Simulation summary

the surface reaction SiBrI₃(a) → SiBrI₂(a) + I(a) on the Si termination of TiSi(210) (unit cell axes b < c < a) was studied in RPBE//rev-vdW-DF2 (remark: an adsorbate has partly split; it probably has a faster way to split; further bonds break past the saddle), where its activation energy from the adsorbed reactant equals 0.18 eV.
Within rev-vdW-DF2//r²SCAN+rVV10, [AlMe2Cl]2 adsorbed on hydroxylated α-Al2O3(0001), with 15.3 bridging OH per nm² (coverage 0.73 × 10¹⁴ cm⁻², molecular state) (remark: not checked against measurements; partly dissociated, with a bond stretched by over 18%) is found to have an E_ad (negative values indicate attraction to the surface) of -1.40 eV.
the asymmetric Σ3 [11̄0] tilt grain boundary with (110)/(114) boundary planes in fcc Au was studied in r²SCAN + Landauer transport (remark: this method missed its lab check), where its area-specific resistance equals 0.144 fΩ m², its mean electron reflectivity seen from the (110) grain equals 12.6 %, its mean electron reflectivity seen from the (114) grain equals 10.1 % and its Landauer conductance per unit area equals 0.7899 ×10¹⁵ S/m².
The reaction [C2H2O2]H* + RuO4 → [C2H2O2]ORuO2(OH)* at a full inhibitor layer of acetic acid (bound by AcOH + OH* → C2H3O2* + H2O; 3.4 per nm²) on amorphous SiO2 with 4.1 OH per nm² (1.45 nm² cell) was studied in r²SCAN+rVV10 (remark: one patch of a glass that a learned potential made; the slab has a lower form), where its reacting H-O distance at the transition state equals 1.11 Å, its reacting C-O distance at the transition state equals 2.36 Å and its reacting C-H distance at the transition state equals 1.50 Å.
Within r²SCAN+rVV10, the reaction HfI4 → HfI3* + I* at a full inhibitor layer of ethanol (bound by EtOH → C2H5O* + ½ H2; 5.7 per nm²), less one molecule per cell, on bare (0001) face of ruthenium (supercell area of 1.57 nm²) (remark: not checked against measurements; the inhibitors move aside, over an unknown barrier) is found to have a ΔE_r for forming the adsorbed products from the non-interacting reactants of -3.48 eV.
an unsupported w-AlN(112̄0) film (P6_3mc, 16 cation layers) (uncovered surfaces) was studied in one-shot HSE06 on r²SCAN+rVV10 orbitals and geometries (remark: not checked against measurements; the k-mesh can miss a band edge), where its VBM depth below the mean vacuum level of the two faces equals 6.71 eV, its E_vac − E_CBM averaged over both faces equals 2.21 eV and its theoretical band gap E_g (counting any surface states) equals 4.50 eV.
An O atom (neighbours Zn at 1.90 Å (which has 3 O), Zn at 2.00 Å (4 O), In at 2.17 Å (5 O); 2.03 Å from the defect) at an O vacancy (charge +2; the missing O was bonded to 1 In and 3 Zn; nearest metals Zn at 2.2 Å, In at 2.2 Å, Zn at 2.4 Å, Zn at 2.5 Å and Zn at 3.3 Å) in amorphous InGaZnO4 was studied in LAK ΔSCF on r²SCAN geometries (remark: not checked against measurements; a learned potential made the glass; without the cell's charged background, about 0.2 eV higher per unit of positive charge), where its ΔE_B(O 1s) with respect to the pristine-film O average equals 0.28 eV.
A P dopant on a Si site next to a F dopant on a C site in 4H-SiC (minimum-energy configuration at every charge state) was studied in DD-r²SCAN (remark: not checked against measurements), where its Ω_rel for q = +1 with E_F at the valence-band maximum equals 5.6 Å³, its V_rel (q = +1, E_F = CBM) equals 6.1 Å³, its strain derivative of the defect formation energy, dE_f/dε, for biaxial tension in the (001) plane, q = +1, E_F at the VBM equals -218 meV/%, its rate of change of the formation energy with uniaxial-stress tensile strain along [100], q = +1, Fermi energy at the valence band edge, lowest value over orientations equals -116 meV/% and its upper limit over orientations of the formation energy vs. tensile strain slope, uniaxial stress along [100], charge +1, Fermi energy at the valence band edge equals -66 meV/%.
Within PBE0-D3(BJ)/SMD//B3LYP-D4, the aqueous BF₂-OSi(OH)₃ + H2O reaction with H₃PO₄ assistance (B-O cleavage, borosilicate glass cluster model) (associative attack at 1 molar etchant, with 3 more water molecules included explicitly) (remark: this method missed its lab check; no saddle was found, so a constrained structure stands in for it; in ωB97M-V/SMD it lies below a neighboring minimum, so is no barrier from that side) is found to have a ΔG of TS1 for B-O bond formation at 25 °C with respect to the separate reactants of 7.9 kJ/mol.
An ordered monolayer of the alcohol C12H26O (R-OH → RO* + H*, R = dodecyl, H* on a surface anion) on bare monoclinic HfO₂(1̄11) substrate (4.58 × 10¹⁴ molecules/cm², 2 per cell) was studied in BEEF-vdW on rev-vdW-DF2 geometries (remark: this kind of calculation missed its lab check; such changes were mostly too negative; protons moved, so the layer isn't quite the equation's product), where its coating-induced vacuum level shift without band bending equals -1.59 eV.
Within HSE06 on r²SCAN geometries, a Zn atom (bonded to 4 O; 3.67 Å from the defect) at interstitial H (charge -1; as H on metal; nearest metals In at 1.8 Å, In at 2.1 Å, Ga at 3.3 Å, Zn at 3.4 Å and In at 3.6 Å) in amorphous indium gallium zinc oxide with an atomic ratio of In:Ga:Zn = 2:2:1 (remark: such values missed their lab check; a learned potential made the glass; usually not the lowest form at this charge) is found to have a nuclear quadrupole coupling constant C_Q of ⁶⁷Zn of 25.8 MHz.
Within r²SCAN+rVV10, a substrate-free ZrO₂ film with a thickness of 8 cation layers, cut parallel to the (011) plane of the polar Pca21 crystal (polar axis along c, 3 O per surface replaced by 2 F each, per 38 Å² cell) (remark: not checked against measurements) is found to have a polar displacement at the film center normalized to the bulk value (along the bulk polar direction) of 52 %, a magnitude of the in-plane relative cation–anion displacement in the middle of the slab of 0.149 Å and a polar shift of the cation sublattice against the anion sublattice at the slab center, toward the positive face of 0.066 Å.
Within r²SCAN+rVV10, the reaction SiH4(g) → SiH3* + H* (dissociative adsorption) at facing atoms of two dimer rows (bare Si and bare Si) on clean Si(001)-2×1 (2.36 nm² cell) (remark: a state with two lone dangling bonds may have a lower, spin-polarized form) is found to have a length of the newly formed Si-Si bond in the product of 2.33 Å and a d_H-Si (new bond, final state) of 1.49 Å.
HfCl4 adsorbed on hydroxylated hexagonal La2O3(0001), with 10.0 OH per nm² (1.20 nm² cell) was studied in r²SCAN+rVV10 (remark: not checked against measurements; includes a rearrangement of the surface; the slab has a lower form; the surface has many forms, and lower ones may exist), where its ΔE_ads for the molecularly adsorbed state (negative = stable) equals -3.93 eV.
Within HSE06 on r²SCAN geometries, an O atom (bonded to 3 Ga at 1.86 to 1.91 Å) in a-InGaO (In:Ga = 1:2) (quenched, defect-free, sample ID 2) (remark: such values missed their lab check; a learned potential made the glass) is found to have a C_Q(¹⁷O) of 6.85 MHz.
Within DFT-HSE06, F adsorbed on free-standing single-layer h-BN (remark: depends on the cell's size; such values missed their lab check) is found to have a (0/+1) defect level above the top of the valence band of -0.54 eV and an ε(+1/0) − E_vac of -7.11 eV.
the gas-phase addition of SiH₄ to MoOCl₃ to form MoH(SiH₃O)Cl₃ was studied in ωB97X-D3(BJ), where its Δ_rS(298 K, 1 bar) equals -130.7 J/(mol K) and its zero-point energy correction to the reaction enthalpy equals 9.5 kJ/mol.
Within harmonic transition-state theory on r²SCAN+rVV10//rev-vdW-DF2, the dissociation of adsorbed BHCl into adsorbed BCl and H on Mo(110) (remark: the same calculation in rev-vdW-DF2 missed its lab check on barriers) is found to have a log10(k_f/s⁻¹) at 200 °C of 11.2, a log10(k_f/s⁻¹) at 300 °C of 11.5, a log10(k_f/s⁻¹) at 400 °C of 11.8 and a log10 of the backward rate constant in site⁻¹ s⁻¹ at 300 °C and unit coverages of 9.8.
Within binary-encounter-Bethe (BEB) theory on Hartree-Fock orbitals with an ωB97M-V threshold, gaseous Mo(OMe)3 (name: trimethoxomolybdenum) (remark: not checked against measurements; Hartree-Fock's electronic state may differ from DFT's) is found to have a total ionization cross section at an incident electron energy of 8 eV of 0.0241 Å², a total ionization cross section at an incident electron energy of 10 eV of 0.220 Å², a total ionization cross section at an incident electron energy of 12 eV of 0.572 Å², a total ionization cross section at an incident electron energy of 15 eV of 1.99 Å², a total ionization cross section at an incident electron energy of 20 eV of 5.21 Å² and a total ionization cross section at an incident electron energy of 30 eV of 10.6 Å².
Within RPBE//r²SCAN+rVV10, the reaction SiH2CH3* → SiH* + CH4(g) (elimination from an adsorbed fragment; the group's CH3 leaves with one of its own H atoms) at two bonded surface atoms (Ge-SiH2CH3 and Ge-H) on otherwise H-saturated Si(110) (surface supercell of 1.25 nm²) (remark: not checked against measurements) is found to have a reaction barrier referenced to the starting point of the path of 2.62 eV and an E_a,rev (from adsorbed products) of 1.13 eV.
Within r²SCAN+rVV10, one Br atom on free-standing monolayer h-BN with a four-atom hole (one N and its three neighbours) whose 6 rim atoms are replaced by O (at the transition state for passing through) is found to have an energy cost of deforming the sheet of 0.58 eV and a magnetic moment from the integrated net spin density of 1 μ_B.
Within DFT-r2SCAN, a Si dopant on a Hf site next to a C dopant on an O site in ordered Hf₀.₅Zr₀.₅O₂ [#7] (polar orthorhombic, layer-by-layer Hf/Zr ordering on (001), defect charge -2, O site (nearest neighbors: 2 Hf at 2.13–2.25 Å, 2 Zr at 2.13–2.26 Å)) (remark: such values missed their lab check, which had only other elements) is found to have an initial-state Zr 3d BE shift vs. pristine bulk (one atom, 2.5 Å from defect center) of -0.89 eV, an initial-state Zr 3d BE shift vs. pristine bulk (one atom, 2.8 Å from defect center) of -0.97 eV, an initial-state Hf 4f BE shift vs. pristine bulk (one atom, 2.8 Å from defect center) of -0.64 eV, an initial-state Hf 4f BE shift vs. pristine bulk (one atom, 4.0 Å from defect center) of -0.61 eV and an initial-state Zr 3d BE shift vs. pristine bulk (one atom, 4.1 Å from defect center) of -0.49 eV.
An O atom (bonded to 2 In and 1 Ga; 2.76 Å from the defect) at an O vacancy holding one H (charge +1; as H on metal; the missing O was bonded to 1 Ga and 2 Zn; nearest metals Ga at 1.9 Å, Zn at 2.0 Å, Zn at 2.3 Å, In at 3.0 Å and Ga at 3.4 Å) in amorphous indium gallium zinc oxide with an atomic ratio of In:Ga:Zn = 5:1:3 was studied in DFT-r2SCAN (remark: such values missed their lab check; a learned potential made the glass), where its C_Q(¹⁷O) equals 4.84 MHz and its quadrupolar asymmetry equals 0.51.
H2O adsorbed on a full inhibitor layer of (dimethylamino)trimethylsilane (bound by SiMe3(NMe2) + H* → SiC3H9* + C2H7N; 2.0 per nm²) on β-Si3N4(0001) with 6.0 OH and 6.0 NH per nm² (1.50 nm² cell) was studied in r²SCAN+rVV10 (remark: the slab has a lower form), where its change in the cell's dipole moment on adsorption (positive if its positive end points outward) equals 0.00 e Å, its ΔE_ZPE of adsorption equals 0.10 eV and its harmonic-limit adsorption entropy at 250 °C, 1 bar equals -140 J/(mol K).